{"formula": "ordered ZnS₀.₈Te₀.₂", "sg": "I4̄m2", "xc": "PBEsol", "elastic Debye temperature θD [K]": 314.6}
{"formula": "SrAg2Se2", "sg": "P-3m1", "xc": "PBEsol", "elastic Debye temperature θD [K]": 191.4}
{"formula": "ordered In₀.₅Ga₀.₅Ni", "sg": "P4/mmm", "xc": "vdW-DF2", "elastic Debye temperature θD [K]": 224.4}
{"formula": "ordered SrS₀.₂₅Se₀.₇₅", "sg": "P4/mmm", "xc": "PBEsol", "elastic Debye temperature θD [K]": 281.2}
{"formula": "ordered GeS₀.₂Se₀.₆Te₀.₂", "sg": "R3m", "xc": "PBEsol", "remark": "doubtful: it relaxed to a cell whose proportions differ from the given one's by over 8%", "elastic Debye temperature θD [K]": 276.5}
{"formula": "ordered InP₀.₈Sb₀.₂", "sg": "Cm", "xc": "MACE-MPA-0 (machine-learned potential)", "elastic Debye temperature θD [K]": 247.4}
{"formula": "CaTaN₂", "sg": "R3̄m", "xc": "PBEsol", "elastic Debye temperature θD [K]": 610.6}
{"formula": "Ca₂IrH₅", "sg": "I4mm", "xc": "SOGGA", "elastic Debye temperature θD [K]": 409.5}